First-principles data

At the r2SCAN+rVV10 level, a shorted MIM capacitor with a wurtzite Al0.67Sc0.33N(0001) dielectric and Pt(111) electrodes (8 cation planes thick, ordered alloy with zigzag chains of the rarer cation, fcc Pt strained to fit the film, abrupt single-domain model, with Ga in place of all the outermost cations at its top interface, polarized away from the top interface, planes counted from the interface that the polarization points away from) (remark: not checked against measurements) shows an average atoms-in-molecules (AIM) charge per cation in cation layer 7 of 2.24 e and an average atoms-in-molecules (AIM) charge per cation in cation layer 8 of 2.20 e.
According to rev-vdW-DF2, CCO* dissociation to C2* + O* on O/Mo(321) with an initial coverage of 18.9 O atoms/nm² (1.11 nm² cell) (remark: this method missed its lab check on clean surfaces' barriers; the surface itself rearranges; the layer rearranges into a lower form than its reference; an adsorbed state may be short-lived; the layer has a lower arrangement that the search missed; the barrier may be too high, as the path starts above the reactants' lowest state; counts from the reactant's rearranged layer; the top may be too high, as its layer is in a higher form than the reactant's; may include a further rebuilding of the surface) has an activation energy from the adsorbed reactant of 3.43 eV.
At the r2SCAN level, an O atom (bonded to 1 In, 1 Ga and 1 Zn; to 2 In and 1 Ga without the defect; 2.22 Å from the defect) at an O vacancy with one H 4.6 Å away (charge +1; as H on metal; the missing O was bonded to 1 In and 3 Zn; the metals nearest to the vacant site are Zn at 1.9 Å, Zn at 2.3 Å, In at 2.6 Å, Zn at 2.9 Å and Ga at 3.2 Å) in amorphous InGaZnO4 generated with a cooling rate of 270 K/ps (remark: such values missed their lab check; a learned potential made the glass; includes a lasting rearrangement of the glass) shows an oxygen-17 quadrupolar coupling C_Q of 3.84 MHz and a quadrupolar asymmetry of 0.36.
At the LC-ωPBE-D3(BJ)/SMD//B3LYP-D4 level, the cleavage of the Ti–O bond of the titanium silicate cluster model Ti(OH)3-OSi(OH)3 by HF2⁻ in water (3 further explicit waters, etchant at 1 mol/L, a path on which the metal first binds the new group) (remark: this method missed its lab check; includes the metal's uptake of water; the metal may hold too few waters; forms with a further bridge, which can be much lower, were left out) shows a G(reactant complex) − G(separated reactants) at 25 °C of -4.3 kJ mol⁻¹, a Gibbs free energy of TS2 (Ti–F bond formation) relative to the separated reactants at 25 °C of -18.3 kJ mol⁻¹ and a TS3 free energy referenced to the free reactants (H transfer, 25 °C) of -29.8 kJ mol⁻¹.
At the rev-vdW-DF2 level, Me-amd/Ni2Al3(10-11) (Al-terminated) (1.93 nm² cell, Me-amd: N,N'-dimethylacetamidinate) (remark: a forced packing, past saturation) shows an electron work function at a surface coverage of 4.1 nm⁻² of 1.69 eV and an average QTAIM (Bader) charge per adsorbate at 4.1 nm⁻² of -1.01 e.
At the transition-state theory on r2SCAN+rVV10 level, the reaction B-C + CH3OH → B-OCH3 + H-C of one molecule with one B-C bond in amorphous SiBCN containing 8 atomic percent hydrogen (modeled as Si28B24N54C8H10) (at one 1.6 Å bond picked as typical, with the attacked B bonded to 2 N and 1 C, and the leaving C to 2 B and 2 Si at angles of 92°, 118° and 121° to the bond) (remark: not checked against measurements; the glass is a bond-switching model; other bonds change too; this glass's gap and easiest reactions may be those of defects; includes the molecule's move from another atom, where it may react more easily; no tunnelling or back reaction) shows a log10 of the rate constant in s⁻¹ from the pre-reaction complex at 400 °C of -13.3 and a log10 of the rate constant in s⁻¹ from the pre-reaction complex at 900 °C of -2.8.
According to r2SCAN+rVV10//rev-vdW-DF2, solid Pd(C7H5O2)2 (C7H5O2 has SMILES O=c1cccccc1[O-]) (molecular crystal, space group P21/c, 4 formula units per primitive cell) (remark: the same calculation in rev-vdW-DF2 missed its lab check on differences between like compounds) has a vibrationless sublimation energy Δ_subE at 0 K of 166.7 kJ mol⁻¹ and a subl. enthalpy (298 K) of 161.9 kJ mol⁻¹.
According to r2SCAN, vacancy-assisted In migration in MoN (molybdenum mononitride) [Pnma] (on Mo's site, paired with a vacancy of Mo, axes b < c < a) (remark: a structure wasn't relaxed in its final electronic state) has a Bader atomic charge of indium in the transition-state configuration of 1.55 e, a transition-state indium magnetic moment of 0.03 μB, a relaxation volume at the saddle point of 4.4 Å^3, a nearest indium-nitrogen distance at the transition state of 2.20 Å and a nearest indium-molybdenum distance at the transition state of 2.78 Å.
According to HSE06 ΔSCF on r2SCAN+rVV10 geometries, a surface Hf atom (bonded to 4 O, and to N of the adsorbate; 1.0 Å below the adsorbate-free surface's top heavy atom) beside reacted SiH(NMe2)3 (split into C4H13N2Si (on Hf and O) and C2H6N (on Hf)) on bare (001) surface of monoclinic HfO2 (coverage 0.95 per nm²) (remark: its lab check passed, but had no case like this; the surface is metastable, as it has a lower form; other products may be lower; less sure for a transition metal in a compound) has a Hf 4f7/2 binding energy shift relative to the substrate peak of -0.22 eV.
According to B3LYP-D4/C-PCM, intermediate II of the aqueous-phase cleavage of Si–N in Si(OH)3–NHSiH3 (silicon nitride cluster) by the F⁻ anion (6 further explicit waters, etchant at 1 mol/L, associative path; at this point: adduct) has a d(Si–N) for the bond to the leaving group of 2.034 Å, a Si–F distance to the incoming group of 1.702 Å and an entering group–reaction centre–leaving group bond angle of 177 °.
According to ωB97X-D3(BJ) (ωB97X-V for some structures), the gas-phase protolysis Ru(acac)2(CO)2 + HI → Ru(acac)I(CO)2 + Hacac (Hacac: acetylacetone (enol), acac: acetylacetonate) has a ΔS‡(298 K, 1 bar) relative to separated reactants on the singlet surface of -146.1 J/(mol K) and a ΔZPVE from the separated reactants to the singlet TS of 12.0 kJ mol⁻¹.
At the LC-ωPBE level, a silicon dangling bond back-bonded to three oxygen atoms near the interface of SiO2 with Si0.5Ge0.5(001) coherently strained to Si (3.6 Å into the amorphous SiO2 from interface 2, total charge 0, reaction: Si• + H2S → Si-SH + H) (remark: one path at one site in one model; not checked against measurements) shows a formation energy of the initial state from the neutral dangling bond and gas-phase H2S of 0.14 eV, a transition-state energy relative to the isolated neutral dangling bond and gas-phase H2S of 0.42 eV and an E_FS − E(DB⁰) − E(H2S, gas) of 0.21 eV.
According to B2GP-PLYP-D3(BJ)//ωB97X-D3(BJ), the gas-phase dissociative electron attachment e⁻ + Ni(OH)(dmamp) → Ni(dmamp) + OH⁻ (dmamp: 1-dimethylamino-2-methyl-2-propoxo) (remark: not checked against measurements; spin-contaminated; an electronic state is unsure) has a reaction threshold energy from thermochemistry at 0 K of 3.09 eV.
According to HISS, O_i near the a-HfO2/a-In2O3 interface (1.1 Å into the amorphous In2O3 from interface 2, bonded to 2 In + 1 O at charge +2, bonded to 1 Hf + 3 In at charge -2, Fermi level at the VBM of amorphous In2O3, against O2 molecules) (remark: one site in one model; its depth differs with its charge; not checked against measurements) has a defect formation energy in charge state +1 of -0.54 eV.
At the HSE06 on r2SCAN geometries level, CaO (quicklime) [Fm-3m] (in shear on (111) along [11-2], other stresses relaxed) (remark: the same calculation in r2SCAN missed its lab check; in r2SCAN an instability sets in before the peak) shows an estimated ideal shear strength (ISS) at the peak strain from r2SCAN of 21.2 GPa.
At the B3LYP-D4/C-PCM level, the aqueous cleavage of the Si-Si bond of SiH2-SiH2 in the ring SiH2(SiH2)4 (a cluster model of amorphous silicon) by HF (3 further explicit waters, etchant at 1 mol/L, direct path with no adduct) (remark: this method missed its lab check) shows a rise in G at 25 °C evaluated between the same two points as the ωB97M-V barrier of 123.1 kJ mol⁻¹.